DFT results

- atomic H adsorbed on bare tetragonal SrTiO3(001), SrO-ended, coverage 0.83 per nm²: RPBE-D3//r2SCAN+rVV10 (remark: not checked against measurements; a self-trapped state could be lower; the gap nearly closes, so it's sensitive to the cell and method; the real surface's reconstruction is left out; a bond of the surface opens) adsorption energy (negative if bound) -2.36 eV, E_ads (vs. ½ H2) -0.07 eV
- amorphous In-Zn oxide (In:Zn = 2:1), O atom (bonded to 4 In; 3.73 Å from the defect) at interstitial H (charge +1; as a hydroxyl; nearest metals In at 2.4 Å, In at 2.7 Å, In at 2.8 Å, In at 2.9 Å and In at 3.3 Å): r2SCAN (remark: such values missed their lab check; a learned potential made the glass) electric quadrupole coupling constant C_Q of the O-17 nucleus -2.48 MHz, electric field gradient asymmetry parameter 0.56
- MoSi2 [I4/mmm], sulfur displaced off-center from the molybdenum lattice site: LAK + defect scattering theory (remark: not checked against measurements; only the initial slope, as a whole at.% may add far less) average residual resistivity per at.% over crystal directions, dilute limit 177 μΩ cm per at.%
- SiCl3(ads) → SiCl2(ads) + Cl(ads) on Si-terminated CoSi2(111): rev-vdW-DF2 (remark: not checked against measurements) reaction energy for separately adsorbed reactants and products 0.09 eV
- monoclinic HfO2 [P21/c], N_i–Zr_Hf complex, charge -1, at a 3-fold site of O, C1 symmetry: RPBE at r2SCAN's lattice N-O bond distance at the defect site 1.515 Å
- amorphous oxide with a metal composition of In:Ga:Zn = 10:1:1, In atom (bonded to 6 O; to 5 O without the defect; 3.85 Å from the defect) at an O vacancy holding one H (charge -1; as H on metal; the missing O was bonded to 3 In; nearest metals In at 2.1 Å, In at 2.2 Å, In at 2.3 Å, In at 2.6 Å and In at 3.6 Å): LAK on r2SCAN geometries (remark: such values missed their lab check, which had only other elements; a learned potential made the glass; it may ionize in a larger cell; metals trap two of the electrons, and in HSE06 such forms are almost never as stable as charge +1) C_Q(¹¹⁵In) 192 MHz
- 3C-SiC [F-43m], interstitial N, neutral, 1 unpaired electron: r2SCAN + T-matrix (remark: not checked against measurements; leaves out scattering by the defect's spin or reorientation) phonon-scattering resonance frequency f_res 4.9 THz
- an O vacancy near the interface of HfO2/SiO2 on Si(001), 0.1 Å into the amorphous SiO2 from interface 2, the first interface of SiO2 with HfO2, at a site bonded to 2 Hf + 1 Si: TASK (remark: one site in one model; not converged with the cell's size; the same calculation in HSE06 missed its lab check) Fermi energy relative to the Si VBM at which charge states +2 and 0 are equally stable 0.31 eV
- gas-phase reaction ZnH(iPr) → ZnH2 + propene: ωB97M-V//PBE0-D3(BJ) (remark: not checked against measurements) one-step activation enthalpy at 298 K 183.9 kJ/mol, Gibbs free energy of activation at 298 K and 1 bar (one step) 184 kJ/mol, Gibbs free energy of activation at 500 K and 1 bar (one step) 184 kJ/mol, Gibbs free energy of activation at 700 K and 1 bar (one step) 184 kJ/mol
- gas-phase reaction BMeF2 → BMeF + F: a collision-limit estimate on CCSD(T)//PBE0-D3(BJ) (remark: not checked against measurements) upper bound on log10(k∞/s⁻¹) at 200 °C -61.7, upper bound on log10(k∞/s⁻¹) at 300 °C -47.9, upper bound on log10(k∞/s⁻¹) at 400 °C -38.2
- quartz (SiO2) [P3221], F_i–Sn_Si complex, charge 0, spin 1/2, about C1 symmetry, nucleus: F with 1 Sn at 2.02 Å and 1 O at 2.06 Å, part of the defect, 2.06 Å from the atom with the most spin: HSE06 (remark: HSE06, which gave the structure, may spread the hole too far; in a test radical the isotropic part was over 25% off the all-electron value) ¹⁹F principal hyperfine coupling constant (smallest in magnitude) -238 MHz, principal value of A(¹⁹F) with the second-largest magnitude -241 MHz, largest-magnitude principal value of the ¹⁹F hyperfine tensor 1315 MHz, core-polarization contribution to the isotropic ¹⁹F hyperfine constant -370 MHz
- amorphous Si3N4 with 4.3 NH2 and 4.3 NH per nm², reaction [C5H7O2]* + Hf(OtBu)4 → OtBu* + [C5H7O2]Hf(OtBu)3 (Hf(OtBu)4 = tetrakis(tert-butoxo)hafnium) at a full inhibitor layer of acetylacetone (enol) (bound by Hacac + NH2* → C5H7O2* + NH3; 3.4 per nm²), 1.16 nm² cell: r2SCAN+rVV10 (remark: not checked against measurements; from a constrained structure, not a true saddle; its edge-sharing tetrahedra may be unusually reactive; one patch of a glass that a learned potential made; the slab has a lower form) transition-state level, with the zero of energy at the separated reactants 6.08 eV
- ZrSi2 [Cmcm], W_Zr center: r2SCAN (remark: not checked against measurements) formation energy relative to the most stable W site in the extreme Zr-rich limit, where a native defect has zero formation energy 0.89 eV, formation energy relative to the most stable W site in the extreme Si-rich limit, where a native defect has zero formation energy 0.00 eV, formation energy relative to the most stable W site, at the midpoint of the chemical potential range 0.00 eV
- wurtzite AlN with Mg on 25% of the cation sites and Ge on 25% of the cation sites, stress-free, one quasi-random Al24Mg12Ge12N48 cell, single domain: PBEsol (remark: the same calculation in r2SCAN+rVV10 missed its lab check) d33 6.0 pm/V, d31 -2.6 pm/V, d15 -3.7 pm/V, d33,f (clamped film, along c) 4.33 pm/V
- Co substituting for Al at the Σ3 (112)[1-10] symmetric tilt grain boundary in CsCl-type RuAl, 1.15 solute atoms per nm²: PBEsol + Landauer transport (remark: the same calculation in r2SCAN missed its lab check on pure metals' clean boundaries; what a magnetic solute adds depends strongly on the functional; the functionals differ on the solute's moment; may not be converged) solute contribution to the specific grain boundary resistance 0.176 fΩ m², AR 0.798 fΩ m², 1 − T̄ (T̄ = mean electron transmission probability) 52.1 %, Landauer G/A 0.6533 ×10¹⁵ S/m²
- gaseous Al(CH2tBu)Cl2, name: dichloro(neopentyl)aluminium: ωB97X-D3(BJ) center–ligand internuclear distance R(Al–C) 1.933 Å, center–ligand internuclear distance R(Al–Cl) 2.093 Å, C-Al-Cl bond angle (min.) 121 °, largest C–Al–Cl bond angle 124 °, angle subtended at Al by two Cl atoms 115 °